[PBEsol] anatase TiO₂ (I4₁/amd, #141), sheared by +0.75% between the [001] and [110] axes: strain-induced change in total energy = 0.093 meV/atom, shearing stress = 0.341 GPa